{"compound": "Ge11Ir5O32", "space_group": "Pmm2", "method": "r2SCAN", "B_0 [GPa]": 265}
{"compound": "tetragonal ZrGa3", "space_group": "I4/mmm, No. 139", "system": "(100) slab", "method": "r2SCAN", "surface energy σ [J m⁻²]": 1.42}